Relaxed structures from a DFT study of Ti(CH3CH(CH3)O)4 adsorbed on Si-terminated C54-TiSi2(111) precovered with 3.3 N(CH3)2 per nm²

They can include metastable forms and reference structures, such as a clean host or a free molecule. Learned potentials proposed many of the starting structures, and made any amorphous part.

A slab (C24H64N6O4Si64Ti33), relaxed in rev-vdW-DF2 with the first 40 atoms held:
195
Lattice="13.9682 0 0 -5.9337 13.0041 0 0 0 30" pbc="T T F"
Si 10.981 0.555 6
Si 1.509 2.181 6
Si 6.006 3.806 6
Si 10.502 5.432 6
Si 1.03 7.057 6
Si 5.526 8.683 6
Si -3.946 10.308 6
Si 0.551 11.934 6
Si 8.08 1.548 6.934
Si -1.392 3.174 6.934
Si 3.104 4.799 6.934
Si 7.601 6.425 6.934
Si -1.871 8.05 6.934
Si 2.625 9.676 6.934
Si 7.122 11.301 6.934
Si -2.35 12.927 6.934
Ti 13.449 0.798 7.256
Ti 3.977 2.423 7.256
Ti 8.473 4.049 7.256
Ti -0.999 5.674 7.256
Ti 3.498 7.3 7.256
Ti 7.994 8.925 7.256
Ti -1.478 10.551 7.256
Ti 3.019 12.176 7.256
Ti 6.051 0.165 8.19
Ti 10.548 1.791 8.19
Ti 1.076 3.416 8.19
Ti 5.572 5.042 8.19
Ti 10.068 6.667 8.19
Ti 0.597 8.293 8.19
Ti 5.093 9.918 8.19
Ti -4.379 11.544 8.19
Si 1.948 1.04 8.512
Si 6.445 2.666 8.512
Si 10.941 4.291 8.512
Si 1.469 5.917 8.512
Si 5.965 7.542 8.512
Si -3.506 9.168 8.512
Si 0.99 10.793 8.512
Si 5.486 12.419 8.512
Si 8.504 0.452 9.447
Si 13.006 2.067 9.439
Si 3.513 3.706 9.437
Si 8.003 5.33 9.436
Si -1.473 6.963 9.436
Si 3.031 8.591 9.443
Si 7.534 10.202 9.449
Si -1.936 11.832 9.445
Si 4.336 1.291 9.702
Si 8.827 2.923 9.698
Si -0.65 4.548 9.733
Si 3.849 6.18 9.745
Si 8.353 7.802 9.741
Si -1.12 9.434 9.733
Si 3.384 11.055 9.729
Si 7.883 12.664 9.712
Si 5.914 3.901 10.543
Si 10.901 0.63 10.554
Si 1.447 2.271 10.567
Si 10.458 5.535 10.587
Si 0.999 7.173 10.575
Si 5.493 8.8 10.579
Si -3.985 10.444 10.592
Si 0.514 12.065 10.585
Ti 6.815 1.545 11.07
Ti 11.312 3.12 11.078
Ti 1.81 4.752 11.092
Ti 6.322 6.383 11.141
Ti -3.146 8.031 11.12
Ti 1.356 9.669 11.134
Ti 5.857 11.282 11.118
Ti -3.597 12.926 11.118
Ti 13.423 0.857 11.879
Ti 3.859 2.481 11.869
Ti 8.337 4.103 11.875
Ti 2.957 12.281 11.945
Ti -1.134 5.674 12.026
Ti 3.388 7.352 12.032
Ti 7.931 8.968 12.025
Ti -1.531 10.627 12.006
Si -0.179 3.315 12.146
Si 4.206 4.985 12.139
Si -0.671 8.202 12.134
Si 4.826 0.158 12.197
Si 9.236 1.79 12.174
Si 8.828 6.576 12.156
Si 3.846 9.883 12.165
Si 8.359 11.512 12.206
Si 11.149 0.473 12.924
Si 6.07 3.645 12.915
Si 10.498 4.868 12.925
Si 1.046 6.557 12.915
Si 5.577 8.269 12.932
Si -3.839 9.878 12.948
Si 0.675 11.526 12.946
Si 1.645 1.99 13.163
H 6.851 1.142 14.096
N -2.207 5.286 14.15
N 2.29 7.003 14.149
N 6.849 8.802 14.117
N -2.588 10.585 14.082
N 1.918 12.272 14.055
H -3.584 12.466 14.139
H 6.187 10.82 14.24
H 12.286 3.238 14.405
H 2.832 4.964 14.443
H -2.917 7.253 14.42
H 1.574 8.975 14.381
H 7.387 6.784 14.526
H -1.491 8.834 14.569
H 3.025 10.53 14.551
C 7.466 0.51 14.748
C -2.959 11.83 14.775
N 1.633 1.918 14.916
C 6.619 10.041 14.882
H 8.373 1.069 15.037
C -1.69 4.176 14.976
C 2.776 5.904 15.007
C -2.46 6.448 15.009
C 7.348 7.757 15.034
C 2.008 8.172 14.99
C 2.687 11.46 15.014
H -2.046 12.391 15.039
H -0.351 1.242 15.052
H 3.64 2.536 15.062
C -1.873 9.738 15.051
H -0.656 4.399 15.294
H 7.579 10.414 15.281
H 3.578 12.033 15.319
H 3.783 6.148 15.387
H -1.509 6.805 15.44
H 8.367 8.016 15.372
H -1.009 10.304 15.443
H 8.444 4.615 15.519
H 2.943 8.529 15.455
H 6.895 0.277 15.668
C 0.508 1.462 15.704
C 2.8 2.243 15.714
H 6.733 2.854 15.698
H 5.933 9.852 15.731
H -3.515 11.599 15.705
H 10.827 6.181 15.841
H 1.296 7.914 15.8
H 11.646 4.038 15.874
H 2.096 5.758 15.87
H 6.691 7.673 15.922
H -2.526 9.462 15.904
H 2.09 11.236 15.92
H 5.904 5.128 16.045
H 11.266 0.398 16.087
H 9.166 3.154 16.241
H 0.755 0.536 16.263
H 3.126 1.381 16.328
H 0.2 2.223 16.45
H 2.59 3.08 16.411
C 8.435 3.961 16.406
C 7.041 3.384 16.621
C 5.999 4.457 16.913
C 11.603 0.203 17.117
H 5.019 3.999 17.107
H 6.468 12.45 17.08
H -0.895 12.922 17.182
H 8.748 4.546 17.288
H 12.025 1.137 17.522
H 0.506 10.786 17.451
H 4.111 11.789 17.583
O 7.058 2.434 17.677
H 6.288 5.054 17.793
O 9.415 0.703 17.944
C 4.516 12.737 17.993
H -2.214 12.184 18.136
C -1.282 12.767 18.202
H -0.768 10.018 18.44
C 0.116 10.673 18.476
H 4.418 0.748 18.631
Ti 7.883 1.247 18.753
H 0.888 10.189 19.09
C -0.247 12.039 19.051
O 0.926 12.82 19.182
C 4.951 12.495 19.435
H 5.729 11.719 19.478
H 9.836 3.406 19.769
H 7.618 4.566 19.828
H 11.291 0.418 19.868
H -0.654 11.898 20.072
H 4.099 12.169 20.05
O 8.363 2.061 20.314
C 9.132 3.222 20.608
C 8.205 4.425 20.746
H 8.78 5.343 20.94
H 7.506 4.266 21.581
H 10.592 2.09 21.746
C 9.939 2.964 21.875
H 10.563 3.835 22.124
H 9.259 2.765 22.717

A slab (C24H64N6O4Si64Ti33), relaxed in rev-vdW-DF2 with the first 40 atoms held:
195
Lattice="13.9682 0 0 -5.9337 13.0041 0 0 0 30" pbc="T T F"
Si 10.981 0.555 6
Si 1.509 2.181 6
Si 6.006 3.806 6
Si 10.502 5.432 6
Si 1.03 7.057 6
Si 5.526 8.683 6
Si -3.946 10.308 6
Si 0.551 11.934 6
Si 8.08 1.548 6.934
Si -1.392 3.174 6.934
Si 3.104 4.799 6.934
Si 7.601 6.425 6.934
Si -1.871 8.05 6.934
Si 2.625 9.676 6.934
Si 7.122 11.301 6.934
Si -2.35 12.927 6.934
Ti 13.449 0.798 7.256
Ti 3.977 2.423 7.256
Ti 8.473 4.049 7.256
Ti -0.999 5.674 7.256
Ti 3.498 7.3 7.256
Ti 7.994 8.925 7.256
Ti -1.478 10.551 7.256
Ti 3.019 12.176 7.256
Ti 6.051 0.165 8.19
Ti 10.548 1.791 8.19
Ti 1.076 3.416 8.19
Ti 5.572 5.042 8.19
Ti 10.068 6.667 8.19
Ti 0.597 8.293 8.19
Ti 5.093 9.918 8.19
Ti -4.379 11.544 8.19
Si 1.948 1.04 8.512
Si 6.445 2.666 8.512
Si 10.941 4.291 8.512
Si 1.469 5.917 8.512
Si 5.965 7.542 8.512
Si -3.506 9.168 8.512
Si 0.99 10.793 8.512
Si 5.486 12.419 8.512
Si 8.504 0.452 9.447
Si 13.006 2.067 9.439
Si 3.513 3.706 9.437
Si 8.002 5.329 9.436
Si -1.473 6.963 9.436
Si 3.031 8.591 9.443
Si 7.534 10.202 9.448
Si -1.936 11.832 9.445
Si 4.336 1.291 9.702
Si 8.827 2.923 9.698
Si -0.65 4.548 9.733
Si 3.849 6.18 9.745
Si 8.353 7.801 9.741
Si -1.12 9.434 9.733
Si 3.384 11.055 9.729
Si 7.883 12.663 9.712
Si 5.914 3.901 10.544
Si 10.901 0.629 10.554
Si 1.447 2.271 10.568
Si 10.458 5.535 10.587
Si 0.999 7.173 10.576
Si 5.494 8.8 10.578
Si -3.985 10.443 10.592
Si 0.514 12.065 10.585
Ti 6.815 1.544 11.07
Ti 11.312 3.12 11.078
Ti 1.81 4.752 11.092
Ti 6.322 6.382 11.14
Ti -3.146 8.031 11.12
Ti 1.356 9.669 11.133
Ti 5.857 11.282 11.118
Ti -3.598 12.926 11.118
Ti 13.423 0.857 11.879
Ti 3.859 2.481 11.87
Ti 8.337 4.102 11.876
Ti 2.957 12.28 11.944
Ti -1.135 5.674 12.026
Ti 3.387 7.352 12.031
Ti 7.93 8.967 12.025
Ti -1.531 10.626 12.006
Si -0.179 3.314 12.147
Si 4.206 4.985 12.139
Si -0.671 8.201 12.134
Si 4.826 0.158 12.197
Si 9.236 1.79 12.174
Si 8.828 6.575 12.156
Si 3.846 9.883 12.164
Si 8.359 11.511 12.206
Si 11.149 0.472 12.923
Si 6.07 3.645 12.917
Si 10.497 4.867 12.926
Si 1.047 6.556 12.915
Si 5.576 8.27 12.931
Si -3.839 9.876 12.947
Si 0.675 11.524 12.945
Si 1.646 1.989 13.164
H 6.848 1.139 14.095
N -2.208 5.285 14.15
N 2.291 7.003 14.149
N 6.848 8.797 14.118
N -2.589 10.585 14.081
N 1.919 12.271 14.053
H -3.586 12.465 14.136
H 6.192 10.817 14.244
H 12.286 3.237 14.405
H 2.836 4.965 14.444
H -2.918 7.252 14.42
H 1.573 8.975 14.38
H 7.38 6.776 14.523
H 3.028 10.529 14.548
H -1.492 8.834 14.57
C 7.467 0.508 14.746
C -2.961 11.83 14.773
N 1.632 1.915 14.918
C 6.622 10.036 14.885
H 8.373 1.069 15.031
C -1.692 4.175 14.977
C 2.779 5.906 15.008
C -2.462 6.446 15.01
C 7.343 7.749 15.034
C 2.007 8.172 14.99
C 2.691 11.46 15.01
H -2.048 12.392 15.038
H -0.352 1.237 15.05
H 3.638 2.534 15.067
C -1.874 9.739 15.051
H -0.659 4.398 15.298
H 7.583 10.405 15.285
H 3.583 12.034 15.312
H 3.787 6.151 15.385
H -1.511 6.804 15.442
H 8.363 8.003 15.373
H -1.01 10.304 15.443
H 8.426 4.578 15.544
H 2.942 8.531 15.454
H 6.899 0.275 15.668
C 0.507 1.458 15.703
C 2.798 2.24 15.717
H 6.711 2.821 15.729
H 5.934 9.847 15.733
H -3.518 11.6 15.703
H 10.823 6.18 15.84
H 1.295 7.914 15.799
H 11.641 4.035 15.873
H 2.101 5.76 15.872
H 6.684 7.665 15.92
H -2.527 9.463 15.903
H 2.097 11.238 15.919
H 11.252 0.401 16.081
H 5.896 5.099 16.099
H 0.753 0.531 16.263
H 3.123 1.379 16.333
H 9.15 3.111 16.251
H 0.197 2.217 16.45
H 2.587 3.078 16.413
C 8.423 3.92 16.427
C 7.029 3.345 16.652
C 5.993 4.42 16.96
C 11.597 0.2 17.108
H 6.476 12.463 17.059
H 5.012 3.962 17.155
H -0.878 12.866 17.18
H 8.746 4.498 17.309
H 0.566 10.755 17.439
H 12.001 1.136 17.523
H 4.136 11.749 17.563
O 7.053 2.389 17.702
H 6.289 5.006 17.844
O 9.401 0.644 17.949
C 4.523 12.7 17.983
H -2.193 12.08 18.101
C -1.277 12.685 18.191
H -0.702 9.944 18.4
C 0.166 10.619 18.456
H 4.394 0.652 18.633
Ti 7.878 1.194 18.77
C -0.238 11.968 19.045
H 0.941 10.145 19.074
O 0.913 12.775 19.207
H 5.762 11.688 19.45
C 4.968 12.449 19.421
H 9.939 3.251 19.817
H 7.791 4.532 19.795
H 11.294 0.374 19.863
H 4.126 12.1 20.036
H -0.657 11.801 20.057
O 8.381 1.994 20.331
C 9.202 3.115 20.636
C 8.338 4.368 20.734
H 8.957 5.255 20.94
H 7.604 4.256 21.546
H 10.557 1.915 21.833
C 9.956 2.83 21.93
H 10.626 3.665 22.182
H 9.243 2.689 22.756

A slab (C24H64N6O4Si64Ti33), relaxed in rev-vdW-DF2 with the first 40 atoms held:
195
Lattice="13.9682 0 0 -5.9337 13.0041 0 0 0 30" pbc="T T F"
Si 10.981 0.555 6
Si 1.509 2.181 6
Si 6.006 3.806 6
Si 10.502 5.432 6
Si 1.03 7.057 6
Si 5.526 8.683 6
Si -3.946 10.308 6
Si 0.551 11.934 6
Si 8.08 1.548 6.934
Si -1.392 3.174 6.934
Si 3.104 4.799 6.934
Si 7.601 6.425 6.934
Si -1.871 8.05 6.934
Si 2.625 9.676 6.934
Si 7.122 11.301 6.934
Si -2.35 12.927 6.934
Ti 13.449 0.798 7.256
Ti 3.977 2.423 7.256
Ti 8.473 4.049 7.256
Ti -0.999 5.674 7.256
Ti 3.498 7.3 7.256
Ti 7.994 8.925 7.256
Ti -1.478 10.551 7.256
Ti 3.019 12.176 7.256
Ti 6.051 0.165 8.19
Ti 10.548 1.791 8.19
Ti 1.076 3.416 8.19
Ti 5.572 5.042 8.19
Ti 10.068 6.667 8.19
Ti 0.597 8.293 8.19
Ti 5.093 9.918 8.19
Ti -4.379 11.544 8.19
Si 1.948 1.04 8.512
Si 6.445 2.666 8.512
Si 10.941 4.291 8.512
Si 1.469 5.917 8.512
Si 5.965 7.542 8.512
Si -3.506 9.168 8.512
Si 0.99 10.793 8.512
Si 5.486 12.419 8.512
Si 8.509 0.441 9.446
Si 12.998 2.074 9.436
Si 3.495 3.706 9.425
Si 7.997 5.34 9.439
Si -1.466 6.96 9.443
Si 3.035 8.577 9.445
Si 7.54 10.205 9.444
Si -1.927 11.835 9.451
Si 4.327 1.305 9.694
Si 8.816 2.929 9.734
Si -0.643 4.547 9.745
Si 3.859 6.176 9.736
Si 8.354 7.809 9.737
Si -1.118 9.429 9.726
Si 3.386 11.035 9.714
Si 7.88 12.67 9.707
Si 10.927 0.639 10.545
Si 1.415 2.279 10.581
Si 5.954 3.908 10.594
Si 10.471 5.545 10.582
Si 0.996 7.176 10.567
Si 5.486 8.81 10.588
Si -3.979 10.445 10.592
Si 0.466 12.005 10.557
Ti 6.809 1.492 11.08
Ti 11.3 3.124 11.098
Ti 1.821 4.763 11.114
Ti 6.32 6.406 11.122
Ti -3.138 8.042 11.131
Ti 1.361 9.656 11.118
Ti 5.87 11.287 11.094
Ti -3.613 12.933 11.092
Ti 13.4 0.867 11.876
Ti 3.775 2.473 11.863
Ti -1.536 10.653 11.95
Ti 2.977 12.232 11.88
Ti 8.317 4.065 12.031
Ti -1.107 5.704 12.027
Ti 3.433 7.338 12.019
Ti 7.946 9.006 12.008
Si 9.229 1.73 12.125
Si 4.316 4.941 12.141
Si 8.809 6.58 12.143
Si 4.728 0.172 12.18
Si -0.195 3.326 12.169
Si -0.656 8.252 12.155
Si 3.858 9.882 12.201
Si 8.375 11.535 12.199
Si 11.122 0.417 12.915
Si 5.953 3.208 12.924
Si 10.522 4.911 12.922
Si 1.07 6.652 12.913
Si 5.628 8.26 12.946
Si 0.709 11.862 12.932
Si -3.805 9.889 12.955
Si 1.615 2.02 13.221
N 7.211 3.694 14.135
N -2.187 5.37 14.14
N 2.355 7.128 14.105
N 6.878 8.988 14.065
N -2.557 10.628 14.071
H 5.942 10.901 14.07
H -3.613 12.474 14.153
H 1.756 9.16 14.269
H 7.821 1.672 14.429
H 12.302 3.326 14.439
H 6.472 5.657 14.372
H -2.894 7.345 14.375
H 2.769 5.071 14.463
H -1.398 8.908 14.536
H 7.937 7.226 14.593
C 6.499 10.241 14.747
C -2.956 11.858 14.777
C 2.17 8.358 14.895
H -0.481 1.237 15.004
N 1.516 1.891 14.97
C 7.736 2.612 14.991
C -1.68 4.275 14.992
C 6.913 4.857 14.979
C 2.811 6.035 14.988
C -2.458 6.541 14.982
C -1.759 9.823 15.014
H -2.057 12.449 15.025
C 7.563 8.141 15.059
H 7.409 10.77 15.084
H 3.51 2.504 15.218
H -0.649 4.502 15.319
H 3.856 6.216 15.297
H 3.143 8.696 15.292
H -0.876 10.413 15.318
H 8.737 2.895 15.361
H 7.844 5.223 15.446
H -1.518 6.897 15.437
H 8.43 8.701 15.453
H 5.871 10.013 15.626
H 3.077 12.649 15.586
C 0.355 1.418 15.698
H 1.485 8.174 15.746
H -3.488 11.608 15.715
H 5.554 12.687 15.739
C 2.643 2.205 15.829
H 6.202 4.588 15.786
H 10.803 6.287 15.797
H 7.069 2.447 15.86
H 11.646 4.155 15.887
H 2.174 5.976 15.892
H 6.894 7.896 15.908
H -2.341 9.569 15.919
H 3.681 11.063 16.108
H 0.564 0.468 16.233
H 10.407 1.799 16.303
H 2.938 1.335 16.448
C 3.586 12.118 16.406
H 0.03 2.158 16.457
H 2.398 3.035 16.524
C 4.956 12.729 16.672
C 10.806 1.179 17.119
H -4.159 9.165 17.135
H 4.076 7.433 17.188
H 2.958 12.174 17.311
H 11.804 1.556 17.385
O 5.66 11.984 17.657
O 5.133 9.024 17.886
H 10.146 1.28 17.995
H 2.491 9.147 18.087
C 4.28 7.922 18.159
C -4.026 9.135 18.226
H -3.385 8.276 18.477
H -3.517 10.06 18.537
O 7.785 10.127 18.505
H 5.94 6.597 18.606
H 8.095 8.089 18.578
Ti 5.987 10.469 18.573
C 2.964 8.411 18.754
H 2.268 7.571 18.897
C 8.587 9.026 18.915
C 4.997 6.927 19.067
H 4.369 6.042 19.246
H 3.146 8.887 19.729
H 5.226 7.396 20.037
H 3.666 12.636 19.952
O 5.463 10.648 20.299
C 8.712 8.999 20.435
H 12.032 0.268 20.45
H 9.309 8.134 20.761
H 9.206 9.919 20.785
H 2.923 11.257 20.808
H 7.721 8.94 20.909
C 3.629 12.093 20.909
C 5.02 11.584 21.271
C 6.035 12.715 21.399
H 7.031 12.314 21.634
H 3.25 12.777 21.684
H 11.675 0.41 22.196
H 4.965 11.038 22.234

A slab (C24H64N6O4Si64Ti33), relaxed in rev-vdW-DF2 with the first 40 atoms held:
195
Lattice="13.9682 0 0 -5.9337 13.0041 0 0 0 30" pbc="T T F"
Si 10.981 0.555 6
Si 1.509 2.181 6
Si 6.006 3.806 6
Si 10.502 5.432 6
Si 1.03 7.057 6
Si 5.526 8.683 6
Si -3.946 10.308 6
Si 0.551 11.934 6
Si 8.08 1.548 6.934
Si -1.392 3.174 6.934
Si 3.104 4.799 6.934
Si 7.601 6.425 6.934
Si -1.871 8.05 6.934
Si 2.625 9.676 6.934
Si 7.122 11.301 6.934
Si -2.35 12.927 6.934
Ti 13.449 0.798 7.256
Ti 3.977 2.423 7.256
Ti 8.473 4.049 7.256
Ti -0.999 5.674 7.256
Ti 3.498 7.3 7.256
Ti 7.994 8.925 7.256
Ti -1.478 10.551 7.256
Ti 3.019 12.176 7.256
Ti 6.051 0.165 8.19
Ti 10.548 1.791 8.19
Ti 1.076 3.416 8.19
Ti 5.572 5.042 8.19
Ti 10.068 6.667 8.19
Ti 0.597 8.293 8.19
Ti 5.093 9.918 8.19
Ti -4.379 11.544 8.19
Si 1.948 1.04 8.512
Si 6.445 2.666 8.512
Si 10.941 4.291 8.512
Si 1.469 5.917 8.512
Si 5.965 7.542 8.512
Si -3.506 9.168 8.512
Si 0.99 10.793 8.512
Si 5.486 12.419 8.512
Si 8.508 0.441 9.445
Si 12.999 2.074 9.436
Si 3.495 3.706 9.425
Si 7.998 5.34 9.439
Si -1.466 6.96 9.443
Si 3.035 8.577 9.445
Si 7.541 10.205 9.444
Si -1.927 11.835 9.451
Si 4.327 1.304 9.694
Si 8.816 2.929 9.734
Si -0.642 4.547 9.745
Si 3.858 6.176 9.736
Si 8.355 7.809 9.737
Si -1.118 9.428 9.727
Si 3.386 11.035 9.713
Si 7.88 12.67 9.707
Si 10.927 0.639 10.544
Si 1.415 2.279 10.581
Si 5.954 3.908 10.594
Si 10.472 5.545 10.582
Si 0.996 7.176 10.57
Si 5.486 8.81 10.587
Si -3.98 10.444 10.592
Si 0.466 12.005 10.557
Ti 6.808 1.492 11.08
Ti 11.3 3.124 11.098
Ti 1.822 4.763 11.114
Ti 6.32 6.406 11.121
Ti -3.138 8.043 11.131
Ti 1.361 9.657 11.116
Ti 5.869 11.288 11.094
Ti -3.614 12.932 11.093
Ti 13.4 0.867 11.875
Ti 3.776 2.473 11.863
Ti 2.977 12.232 11.88
Ti 8.317 4.065 12.031
Ti -1.107 5.704 12.028
Ti 3.432 7.339 12.019
Ti 7.944 9.006 12.008
Ti -1.536 10.652 11.951
Si 9.229 1.73 12.124
Si 4.316 4.942 12.141
Si 8.809 6.579 12.143
Si 4.728 0.171 12.18
Si -0.195 3.326 12.169
Si -0.654 8.25 12.158
Si 3.857 9.883 12.199
Si 8.373 11.535 12.201
Si 11.122 0.416 12.914
Si 5.955 3.209 12.924
Si 10.522 4.91 12.922
Si 1.073 6.644 12.916
Si 5.626 8.258 12.943
Si 0.708 11.862 12.932
Si -3.807 9.89 12.955
Si 1.616 2.022 13.221
N 7.214 3.689 14.135
N -2.187 5.368 14.141
N 2.356 7.136 14.104
N 6.871 8.986 14.064
N -2.562 10.628 14.074
H 5.935 10.898 14.073
H -3.616 12.476 14.153
H 1.746 9.167 14.253
H 7.814 1.664 14.425
H 12.302 3.324 14.439
H 6.477 5.652 14.376
H -2.896 7.343 14.377
H 2.819 5.092 14.476
H -1.409 8.905 14.545
H 7.933 7.225 14.587
C 6.486 10.234 14.751
C -2.96 11.859 14.778
C 2.157 8.369 14.887
H -0.479 1.242 15.006
N 1.519 1.894 14.97
C 7.737 2.604 14.989
C -1.679 4.273 14.992
C 6.92 4.852 14.981
C 2.823 6.059 14.999
C -2.46 6.538 14.983
C -1.77 9.821 15.02
H -2.061 12.448 15.029
C 7.554 8.136 15.057
H 7.391 10.759 15.102
H 3.513 2.505 15.215
H -0.649 4.5 15.318
H 3.855 6.271 15.332
H 3.125 8.711 15.293
H -0.888 10.409 15.33
H 8.74 2.878 15.356
H 7.852 5.217 15.445
H -1.521 6.894 15.44
H 8.415 8.698 15.458
H 5.848 10 15.622
H 3.085 12.722 15.587
C 0.359 1.424 15.699
H 1.464 8.185 15.731
H -3.495 11.609 15.716
H 5.565 12.71 15.723
C 2.647 2.208 15.827
H 6.211 4.583 15.79
H 10.801 6.282 15.797
H 7.071 2.441 15.859
H 11.647 4.153 15.887
H 2.168 5.983 15.89
H 6.88 7.883 15.899
H -2.358 9.569 15.923
H 3.664 11.112 16.061
H 0.566 0.476 16.236
H 10.453 1.826 16.334
H 2.942 1.34 16.448
C 3.59 12.16 16.388
H 0.035 2.167 16.457
H 2.404 3.041 16.519
C 4.972 12.742 16.66
C 10.845 1.184 17.137
H 9.79 9.087 17.152
H 2.97 12.203 17.299
H 11.849 1.542 17.408
H 3.725 7.491 17.398
O 5.67 11.965 17.625
O 4.897 9.066 17.935
H 2.275 9.47 17.893
H 10.187 1.277 18.016
C 9.814 8.915 18.237
H 7.91 7.905 18.291
C 3.914 8.105 18.299
H -3.568 8.004 18.434
O 7.665 9.945 18.428
Ti 5.905 10.441 18.556
C 2.621 8.808 18.7
H -3.65 9.771 18.71
C 8.395 8.778 18.779
H 1.829 8.073 18.912
H 5.39 6.722 19.083
C 4.454 7.203 19.403
H 2.788 9.414 19.603
H 3.727 6.415 19.651
H 3.795 12.807 20.074
H 12.249 0.267 20.282
H 4.653 7.794 20.311
C 8.38 8.568 20.291
O 5.468 10.703 20.296
H 8.932 7.656 20.561
H 7.351 8.478 20.666
H 8.853 9.427 20.793
H 3.055 11.524 21.071
C 3.829 12.303 21.052
C 5.21 11.697 21.277
C 6.315 12.749 21.251
H 7.298 12.278 21.394
H 9.531 0.038 21.833
H 12.098 0.487 22.049
H 5.224 11.184 22.259

A slab (C24H64N6O4Si64Ti33), relaxed in rev-vdW-DF2 with the first 40 atoms held:
195
Lattice="13.9682 0 0 -5.9337 13.0041 0 0 0 30" pbc="T T F"
Si 10.981 0.555 6
Si 1.509 2.181 6
Si 6.006 3.806 6
Si 10.502 5.432 6
Si 1.03 7.057 6
Si 5.526 8.683 6
Si -3.946 10.308 6
Si 0.551 11.934 6
Si 8.08 1.548 6.934
Si -1.392 3.174 6.934
Si 3.104 4.799 6.934
Si 7.601 6.425 6.934
Si -1.871 8.05 6.934
Si 2.625 9.676 6.934
Si 7.122 11.301 6.934
Si -2.35 12.927 6.934
Ti 13.449 0.798 7.256
Ti 3.977 2.423 7.256
Ti 8.473 4.049 7.256
Ti -0.999 5.674 7.256
Ti 3.498 7.3 7.256
Ti 7.994 8.925 7.256
Ti -1.478 10.551 7.256
Ti 3.019 12.176 7.256
Ti 6.051 0.165 8.19
Ti 10.548 1.791 8.19
Ti 1.076 3.416 8.19
Ti 5.572 5.042 8.19
Ti 10.068 6.667 8.19
Ti 0.597 8.293 8.19
Ti 5.093 9.918 8.19
Ti -4.379 11.544 8.19
Si 1.948 1.04 8.512
Si 6.445 2.666 8.512
Si 10.941 4.291 8.512
Si 1.469 5.917 8.512
Si 5.965 7.542 8.512
Si -3.506 9.168 8.512
Si 0.99 10.793 8.512
Si 5.486 12.419 8.512
Si 8.502 0.466 9.425
Si 12.996 2.061 9.417
Si 3.507 3.699 9.428
Si 8.045 5.322 9.444
Si 3.079 8.584 9.423
Si 7.533 10.206 9.446
Si -1.49 6.955 9.508
Si -1.915 11.844 9.465
Si 4.336 1.3 9.747
Si 8.828 2.925 9.699
Si -0.653 4.551 9.736
Si 3.858 6.175 9.669
Si 3.378 11.058 9.672
Si 7.872 12.685 9.714
Si 8.35 7.813 9.754
Si -1.122 9.442 9.772
Si 0.972 7.173 10.482
Si -4.009 10.403 10.508
Si 0.476 12.029 10.506
Si 10.913 0.658 10.583
Si 1.443 2.292 10.586
Si 5.9 3.897 10.552
Si 5.471 8.782 10.713
Si 10.435 5.493 10.794
Ti 11.335 3.098 11.015
Ti 6.332 6.356 11.038
Ti 6.819 1.528 11.133
Ti 1.83 4.79 11.067
Ti 1.413 9.655 11.07
Ti 5.84 11.302 11.052
Ti -3.625 12.883 11.128
Ti -3.122 8.039 11.296
Ti 3.448 7.382 11.834
Ti 2.988 12.283 11.824
Ti 13.304 0.87 11.912
Ti 3.817 2.559 11.901
Ti 8.265 4.058 11.894
Ti -1.116 5.73 12.017
Ti 7.783 8.963 12.024
Ti -1.446 10.699 12.007
Si 9.324 1.767 12.157
Si -0.131 3.34 12.19
Si 4.293 5.035 12.182
Si 8.783 6.526 12.244
Si 3.854 9.961 12.2
Si 8.202 11.538 12.187
Si 4.601 0.289 12.397
Si -0.727 8.315 12.413
Si 1.188 6.789 12.787
Si -3.86 10.241 12.825
Si 0.689 12.172 12.823
Si 1.673 1.797 13.091
Si 5.997 3.489 13.072
Si 11.055 0.427 13.234
H 10.56 3.751 13.651
H 1.578 9.575 13.71
Si 10.604 6.776 13.776
Si 4.712 8.371 13.753
N -0.557 9.425 13.886
N 6.547 8.632 13.991
N -2.145 5.406 14.071
H 12.189 3.324 14.206
C 11.361 4.034 14.347
H 6.531 6.517 14.269
H 6.238 10.691 14.395
H 8.457 3.116 14.543
C 0.784 9.548 14.466
H -2.474 9.171 14.643
H 8.562 0.695 14.678
O 2.104 1.372 14.765
O 5.743 3.347 14.846
H 8.017 7.298 14.838
C 6.929 7.414 14.769
C 6.756 9.832 14.844
N 10.601 0.225 14.942
Ti 3.823 2.511 14.926
H -0.218 5.078 14.87
H 7.821 10.078 14.92
H 8.1 4.801 15.045
H -0.785 6.763 15.011
C -1.483 9.417 15.008
H -5.468 12.271 14.972
C -1.095 5.714 15.072
H 0.992 8.681 15.128
H 9.624 9.269 15.117
H 0.855 10.472 15.062
H -0.618 1.688 15.191
H 3.885 10.65 15.31
C 8.112 3.75 15.377
H 10.993 3.912 15.383
N 4.03 8.558 15.354
C 9.271 0.439 15.478
N 10.198 7.256 15.454
H -1.518 10.415 15.477
H 3.808 6.484 15.584
H 6.585 12.7 15.59
H 0.634 12.798 15.598
H 6.509 7.472 15.792
H -1.188 8.682 15.786
H -3.956 11.959 15.846
H -1.791 12.305 15.847
C 1.31 1.01 15.93
H 0.414 2.956 15.888
C 6.761 3.307 15.895
O 2.988 3.823 15.877
C 9.763 8.554 15.939
H 6.364 9.66 15.863
C -4.901 12.522 15.882
C 0.092 1.913 15.999
C 3.748 9.814 16.012
H 2.963 12.537 15.991
C 5.594 12.899 16.003
O 4.457 1.3 16.13
H -1.44 5.504 16.099
H 9.277 1.257 16.228
H 6.814 2.255 16.218
H 8.847 3.652 16.19
C 3.739 7.409 16.178
H 10.42 5.318 16.292
H 1.379 5.804 16.331
H 2.704 9.838 16.384
H 8.799 8.468 16.474
C 10.179 6.34 16.584
H 2.715 7.48 16.589
H 5.264 12.003 16.561
C 0.199 12.656 16.598
C -1.29 12.971 16.577
H 11.606 0.72 16.738
H 6.145 5.208 16.724
H -3.476 8.981 16.657
H 1.962 1.231 16.785
H -5.471 12.199 16.767
H 4.403 9.983 16.895
H 0.373 11.614 16.91
H -0.42 1.799 16.966
H 9.172 6.324 17.049
H 4.432 7.326 17.046
C 6.305 4.171 17.058
C 2.792 4.389 17.172
C 1.479 5.166 17.217
H 6.649 0.313 17.312
H 0.62 4.484 17.262
H 3.622 5.1 17.332
H 10.895 6.657 17.37
H 5.377 3.788 17.495
H 7.078 4.173 17.844
C -1.895 12.76 17.963
H -2.972 12.967 17.986
H 1.453 5.804 18.115
H 3.722 2.699 18.199
H 1.942 2.715 18.276
C 2.841 3.348 18.289
H -1.744 11.715 18.276
H 4.536 0.408 18.698
H 2.879 3.859 19.263
